First-principles data

formula; symmetry; system; theory; remark; result
Ga₂Se₂Te; -; two-dimensional crystal; MACE-MPA-0 (machine-learned potential); -; formation energy from the elements -0.4 eV/atom
NaMn₂InTe₄; I-42m; under uniaxial strain of +3% in the [110] direction; GGA-PBE; -; average transverse strain -1.187 %
K₂LaNdO₄; I-4m2; -; MACE-MPA-0 (machine-learned potential); -; lowest optical-branch frequency at the BZ center (negative for an imaginary mode) -115.0 cm-1
Ba₃Sr₃Mn₂N₆; P-6; +1.5% isotropic strain within the (0001) plane; revPBE; -; magnetization M 0.1 μB/atom
δ′-dititanium nitride; -; +1.5% isotropic strain within the (001) plane; GGA-PBEsol; -; lattice strain Δd/d0 of the (001) planes -0.879 %
Al₄PN₂Sb; P3m1; -; SevenNet-0 (machine-learned potential); without LO-TO splitting; ω_max(Γ) 652 cm-1
TaWS₄; -; two-dimensional crystal, uniaxial strain of -0.75% in the sheet plane, transverse to the shortest primitive vector; GGA-PBE; -; N(E) within ~0.2 eV of EF 0.412 states/eV per atom
InBNAs; P-6m2; pressure: 0.5 GPa; r2SCAN+D3(BJ); -; V/N 19 Å³/atom
SnGeBi4Te8; -; sheet, +2% uniaxial strain in its plane, at right angles to a shortest lattice vector; GGA-PBEsol; -; "cell length a 4.279 Å; b 7.610 Å; mean nearest-neighbour (NN) spacing 3.011 Å; thickness d from the bottommost to the topmost atom 11.17 Å; shortest Te–neighbor distance in the first coordination shell 2.799 Å; longest center-to-vertex distance in the Te coordination polyhedron 3.312 Å"
MoCrO₆; Amm2; -0.75% isotropic strain within the (001) plane; r²SCAN; -; "hole conductivity effective mass (directional harmonic mean) 1.528 m₀; strain energy Es 0.952 meV per atom; avg. in-plane stress (+ = tension) -1.294 GPa"
Ru₃Te₅Se; Cm; -; GGA-PBE; -; formation energy from the elements -0.2 eV/atom
CuAsBr₄; C2/m; pressure: 1 GPa; MACE-MPA-0+D3(BJ) (machine-learned potential); without LO-TO splitting; ω_max(Γ) 223 cm-1